{"formula": "Sc₃SeS₂(100) surface", "sg": "Immm, No. 71", "case": "t_film = 7.4 Å", "xc": "DFT-r2SCAN", "calculated band gap [eV]": 0.00}
{"formula": "BaO", "sg": "P63/mmc", "case": "(10-10) surface, 3.9 Å film", "xc": "HSEsol", "calculated band gap [eV]": 2.87, "experimental value": "bulk BaO (phase not stated): band gap 3.98 eV (2 K, direct, at X)"}
{"formula": "Au2Cu2SnSb", "sg": "I4mm", "case": "(100) surface, 4.2 Å film", "xc": "DFT-HSE06", "calculated band gap [eV]": 0.00}
{"formula": "Cs2TeO2F4", "sg": "C2/m", "xc": "DFT-HSE06", "calculated band gap [eV]": 5.23}
{"formula": "MgCd₅Y₃Ag₃", "sg": "Imm2, No. 44", "xc": "DFT-HSE06", "calculated band gap [eV]": 0.00}
{"formula": "CaMg₃Ti₄O₁₂", "sg": "Pm, No. 6", "xc": "BEEF-vdW", "calculated band gap [eV]": 2.68}
{"formula": "NbMoS₄", "sg": "Cm, No. 8", "case": "2D sheet, layer number N = 1", "xc": "rev-vdW-DF2", "calculated band gap [eV]": 0.00}
{"formula": "TiTe", "sg": "Pnma", "case": "(001) surface, 10.0 Å film", "xc": "DFT (LDA)", "calculated band gap [eV]": 0.00}
{"formula": "Ti₄FeNi(110) surface", "sg": "P4/mmm, No. 123", "case": "t_film = 8.4 Å", "xc": "DFT-HSE06", "calculated band gap [eV]": 0.00}
{"formula": "Mg₂Ni₃As(101̄0) surface", "sg": "P6₃/mmc, No. 194", "case": "t_film = 4.3 Å", "xc": "PBEsol+DMFT", "calculated band gap [eV]": 0.00}
{"formula": "Ca₃CuIn₃Si₂", "sg": "P6̄2m, No. 189", "xc": "DFT-PBEsol", "calculated band gap [eV]": 0.00}
{"formula": "Na₅Cl₄Br(110) surface", "sg": "C2/m, No. 12", "case": "t_film = 3.8 Å", "xc": "DFT-PBEsol", "calculated band gap [eV]": 4.15}